First-principles data

Formula; Case; Method; Remark; Electron affinity χ [eV]
WSeTe; 2D slab, parallel-stacked bilayer, Te on top of Se; HSE06@PBE; doubtful; 4.11